Computed values

Ti4Zn in I4/mmm, -2.4% biaxial strain in the (100) plane | MACE-MPA-0 (machine-learned potential) | lowest Γ-point phonon frequency excluding acoustic modes (imaginary reported as negative) 113.8 cm^-1
Sn4SeS5 in Pm | rVV10 | volume per atom 25 Å^3/atom
tetragonal Os₄Al₃Si in No. 123 | HSE06 | near-Fermi-level density of states (DOS, window half-width ≈ 0.2 eV) 0.454 states/eV per atom
monoclinic CsRb₅Cl₂Br₄ in No. 12 | MACE-MPA-0 (machine-learned potential) | formation energy per atom -1.9 eV/atom
trigonal BaCd₂P₂ in No. 164 | PBEsol (remark: doubtful) | direction-averaged optical dielectric constant 13.27 | directionally averaged long-wavelength refractive index 3.643
MgLaCu2 in Fm-3m, +3.6% biaxial strain in the (111) plane, other dimensions held | PET-OMAD-S (machine-learned potential) (remark: without LO-TO splitting) | highest Γ-point phonon frequency 197 cm^-1
Th3P4-type hafnium(IV) nitride | r2SCAN (remark: without LO-TO splitting) | highest Γ-point phonon frequency 703 cm^-1
trigonal Sn₃Pb₂Si₃ in No. 156 | r2SCAN | lowest Γ-point phonon frequency excluding acoustic modes (imaginary reported as negative) 31.45 cm^-1